Computed values

With PBEsol+D3, we obtain for MgAg₂GeTe₄ (space group P1) (remark: doubtful: it includes the strain energy of another functional's geometry) an energy difference ΔE with respect to the I4̄2m ordered configuration of 1.604 meV/atom.
With PBEsol, we obtain for Li3AgI4 (space group Amm2) an energy difference ΔE with respect to the I4̄2m ordered configuration of -0.161 meV/atom.
With LAK, we obtain for Mg₂CuGaSe₄ (space group Aem2) (remark: doubtful: it includes the strain energy of another functional's geometry) an energy difference ΔE with respect to the I4̄2m ordered configuration of 12.38 meV/atom.
Calculations on AgCuIn₂S₄ (space group Ama2) with LDA (remark: doubtful: it includes the strain energy of another functional's geometry) yield an energy difference ΔE with respect to the I4̄2m ordered configuration of 30.13 meV/atom.